First-principles data

| formula | space group | functional | remark | result |
|---|---|---|---|---|
| Zn2Mg4Y | Cmmm, orthorhombic | r2SCAN | - | ε2^inter(3 eV) 9.4; ε2^inter(5 eV) 2.8 |
| RhBa4O6 | R-3c, rhombohedral | r2SCAN | - | theoretical band gap 0.22 eV |
| FeMn2 | P-62m, hexagonal | r2SCAN | - | average Mn Bader charge 0.18 e; average Fe Bader charge -0.35 e |
| InYI4 | C2/m, monoclinic | r2SCAN+rVV10 | - | hole effective mass at 7 degrees from the crystallographic c direction 0.29 m0; hole effective mass along b 1.2 m0; hole effective mass at 7° from the normal to the bc plane 1.9 m0 |
| TiMnLiO4 | C2/c, monoclinic | r2SCAN+U | - | magnetic moment 0.00 Bohr magnetons per atom |
| Ta3Sb | Pm-3n, cubic | r2SCAN | - | mean atoms-in-molecules (AIM) basin volume for Ta 17.0 Å^3; mean atoms-in-molecules (AIM) basin volume for Sb 22.2 Å^3 |
| ScLa2Si2 | Immm, orthorhombic | r2SCAN | With all its spins parallel, the crystal lies 67 meV per spin above this order in r2SCAN, which is far more than in the model. So its spins don't follow the model, and none of these values can be relied on | average spin moment ms per Sc site including the moments it induces 1.12 Bohr magnetons |
| Fe6Y2Ge3 | P-62m, hexagonal | r2SCAN | - | plasma energy ħω_p 1.93 eV; Fermi velocity vF (rms) 2.06 ×10⁵ m/s; resistivity–mean free path product (ρλ) 29.5 ×10⁻¹⁶ Ω m²; lowest free-carrier plasma energy 1.65 eV; largest principal plasma frequency 2.40 eV; figure of merit ρλ along the optimal transport axis 19.6 ×10⁻¹⁶ Ω m² |